First-principles data

Task: estimate the r2SCAN meta-GGA result for Pt9FeMn2 in No. 123.
Answer: shear modulus G 93.0 GPa, Young's modulus E 246 GPa, Poisson ratio 0.33, density ρ 17.9 g/cm³, incompressibility K 235 GPa and A^U 0.42